Calculated properties

We ran r2SCAN+rVV10 on Ba2CaIn2Bi4 (space group C2/m) and found that its elastic stiffness constant C46 is 2.9 GPa. When CuSc2P4O14 (space group P21/c) is calculated with r²SCAN, the elastic stiffness constant C44 is 30.2 GPa, the elastic stiffness constant C55 is 29.3 GPa, the elastic stiffness constant C66 is 47.1 GPa, the elastic stiffness constant C15 is -18.4 GPa, the elastic stiffness constant C25 is -10.7 GPa and the elastic stiffness constant C35 is -9.9 GPa.